Computed values

At the ωB97X-D3(BJ) level, the vapor-phase ligand metathesis of SiBr(CH$_{3}$)$_{3}$ with Al(CH$_{3}$)$_{3}$ giving Si(CH$_{3}$)$_{4}$ and Al(CH$_{3}$)$_{2}$Br shows a Si-Br distance (reacting bond in the first reactant) of 2.24 Å, a Si-Br Mayer bond order (reacting bond in the first reactant) of 1.06, a Hirshfeld charge on the Si in the first reactant of 0.37 e, a Al-C distance (reacting bond in the second reactant) of 1.96 Å, a Al-C Mayer bond order (reacting bond in the second reactant) of 1.05 and a Hirshfeld charge on the Al in the second reactant of 0.59 e.